Within r2SCAN+rVV10, AlN in the NaCl (B1) structure containing 25% magnesium and 25% germanium on the metal sites (zero stress, one Al24Mg12Ge12N48 special quasirandom structure (SQS)) is found to have a unit-cell volume per cation site of 17.61 Å3.
polar orthorhombic (Pca21) ZrO2 with Ba on 6.25% of the cation sites and Nb on 12.5% of the cation sites (stress-free, one quasi-random Zr26Nb4Ba2O64 cell, uniform polarization reversal with the polar and spacer layers swapping roles) was studied in r2SCAN+rVV10, where its volume per cation site (TS) equals 34.93 Å3 and its calculated Eg (at the transition state) equals 3.10 eV.
Ca-substituted wurtzite ZnO (25% cation-site substitution) ((0001) film, +1% biaxial strain, one Zn36Ca12O48 SQS, lowest-barrier unconstrained switching path found, 48 f.u.) was studied in r2SCAN+rVV10, where its volume per cation site (TS) equals 26.06 Å3, its c/a at the transition state equals 1.525 and its calculated Eg (at the transition state) equals 1.88 eV.
Within r2SCAN+rVV10, o-Hf0.5Zr0.5O2 (Pca2₁, polar) ((101) thin film, in-plane biaxial strain +2%, one Hf16Zr16O64 quasirandom supercell, homogeneous ferroelectric switching with the path passing through the tetragonal polymorph) (remark: the tetragonal structure is distorted) is found to have a volume per cation site (TS) of 33.97 Å3 and a calculated Eg (at the transition state) of 4.69 eV.
Within r2SCAN+rVV10, wurtzite-type ZnO with lithium substituted on 8.33% and yttrium on 8.33% of the cation sites (zero stress, single Zn40Li4Y4O48 SQS, homogeneous polarization switching via the nonpolar h-BN-like phase) is found to have a volume per cation site (TS) of 23.19 Å3, a c/a at the transition state of 1.311 and a calculated Eg (at the transition state) of 1.42 eV.
Al,Nb co-doped antipolar orthorhombic Pbca HfO2 with 6.25% Al and 6.25% Nb on the cation sites (epitaxially strained to the (001) plane of the polar phase at 0% biaxial strain, in its own lowest-energy orientation, single Hf28Al2Nb2O64 SQS) was studied in r2SCAN+rVV10, where its unit-cell volume per cation site equals 32.60 Å3 and its σ∥ (mean in-plane stress, tensile positive) equals 3.3 GPa.
ZnO in the NaCl (B1) structure containing 25% lithium and 25% aluminum on the metal sites (zero stress, one Zn24Li12Al12O48 special quasirandom structure (SQS)) was studied in r2SCAN+rVV10, where its unit-cell volume per cation site equals 17.78 Å3.
t-phase HfO2 (space group P42/nmc) with 3.12 cation% Ba and 3.12 cation% Mo (zero stress, one Hf30BaMoO64 special quasirandom structure (SQS)) was studied in r2SCAN+rVV10, where its unit-cell volume per cation site equals 33.72 Å3.
Within r2SCAN+rVV10, polar Pca2₁ HfO2 containing Y on 12.5% of cation sites together with compensating O-site vacancies on 3.12% of O sites ((111)-oriented film at 0% epitaxial strain, biaxial, one Hf28Y4O62 special quasirandom structure, uniform switching through the Pbcm phase, oxygen ions passing through the cation planes) is found to have a volume per cation site (TS) of 33.46 Å3 and a calculated Eg (at the transition state) of 3.89 eV.
wurtzite ZnO with Be on 8.33% of the cation sites ((0001) film at 0% biaxial strain, one quasi-random Zn44Be4O48 cell, lowest unconstrained path found for polarization reversal in 48 formula units) was studied in r2SCAN+rVV10, where its volume per cation site (TS) equals 22.80 Å3, its c/a at the transition state equals 1.640 and its calculated Eg (at the transition state) equals 1.44 eV.
Within r2SCAN+rVV10, antipolar o-HfO2 (Pbca) with 6.25% Sc cation substitution compensated by 1.56% vacancies on the O sublattice (epitaxially strained to the (001) plane of the polar phase at -2% biaxial strain, in its own lowest-energy orientation, single Hf30Sc2O63 SQS) is found to have a unit-cell volume per cation site of 32.89 Å3 and a σ∥ (mean in-plane stress, tensile positive) of -0.3 GPa.
polar Pca2₁ ZrO2 containing Ga on 6.25% of cation sites together with compensating O-site vacancies on 1.56% of O sites (epitaxially strained to the (111) plane of the polar phase at +2% biaxial strain, in its own lowest-energy orientation, single Zr30Ga2O63 SQS) was studied in r2SCAN+rVV10, where its unit-cell volume per cation site equals 34.37 Å3 and its σ∥ (mean in-plane stress, tensile positive) equals 4.6 GPa.